H-terminated Ge(110) (one H per surface Ge atom), etch step (*Ge)(*GeH)2GeCl + H2O(g) → (*Ge)(*GeH)GeCl(OH) + *GeH2 (H2O breaking the Ge-Ge chain bond), 1.36 nm² supercell by r²SCAN+rVV10 (remark: not checked against measurements) → reactant adsorption energy (negative if bound) -0.24 eV, energy of the product state with respect to the non-interacting reactants 1.20 eV
hydroxylated α-cristobalite SiO2(101) with 4.9 single silanols per nm², reaction O-AlEt2* + O3 → O-AlEt(CH2CH2-OOOH)* (oxidant's insertion; following O-H* + AlEt3 → O-AlEt2* + C2H6; the grafted Al is bonded to one O and one OH of the surface), surface cell area 1.63 nm² by RPBE//r²SCAN+rVV10 (remark: not checked against measurements; a structure isn't fully relaxed; an electron probably moves on adsorption; its electronic state is in doubt; the surface has already gained unpaired spins) → adsorption energy before reaction (negative if bound) -0.83 eV
β-phase Si3N4 (0001) surface functionalized with NH2 at 6.0 groups/nm² and NH at 6.0 groups/nm², etch step (*N)2(*NH)SiH + HF(g) → (*N)2SiHF···*NH2 (HF adding across the Si-N back bond (to *NH)), 1.50 nm² supercell by RPBE//r²SCAN+rVV10 (remark: not checked against measurements) → reactant adsorption energy (negative if bound) -0.42 eV
Si(100)-(2×1), with one F on each dimer atom, etch step F2(g) → F (on a further Si) + F (on the site's neighbour Si and the site's own Si), with the surface's Si-Si (the named bond) parted (the first reaction of F2 near the Si-Si back bond of (*Si)2(*SiF)SiF; biaxially strained by -2%), 1.14 nm² cell by rev-vdW-DF2//r²SCAN+rVV10 (remark: not checked against measurements) → reactant adsorption energy (negative if bound) -0.16 eV, energy of the product state with respect to the non-interacting reactants -5.50 eV
α-AlF3(01-12) decorated with a single added AlF3 unit, ligand transfer F* + Al(CH3)3 → CH3* + AlF(CH3)2, which hands CH3 to the added Al atom (originally bonded to 5 F; already with 2 CH3 in place of as many F), surface unit cell of 1.92 nm² by rev-vdW-DF2//r²SCAN+rVV10 (remark: not checked against measurements) → adsorption energy before reaction (negative if bound) -1.69 eV, energy of reaction from isolated reactants to desorbed products, with the surface in its most stable structure found 0.74 eV
bare a-Al2O3, etch step CH2F2(g) → CH2F (on 1 Al and 1 O) + F (on 1 Al) (CH2F2 breaking its C-F bond), 1.11 nm² supercell by r²SCAN+rVV10 (remark: not checked against measurements; one patch of a glass that a learned potential made) → reactant adsorption energy (negative if bound) -0.80 eV, energy of the product state with respect to the non-interacting reactants -2.80 eV
H-terminated Si0.5Ge0.5(100)-(2×1) with one H per dimer atom, etch step (*Ge)2(*SiH)Ge• + CH2F2(g) → (*Ge)2(*SiH)GeF + CH2F(g) (the dangling bond taking F from CH2F2), 1.22 nm² supercell by rev-vdW-DF2//r²SCAN+rVV10 (remark: not checked against measurements; one random arrangement of the alloy) → reactant adsorption energy (negative if bound) -0.19 eV, relative energy of the separated products (separated reactants = 0) 0.45 eV, adsorbed product complex energy with respect to the isolated reactants 0.23 eV, E_des of the gaseous product 0.22 eV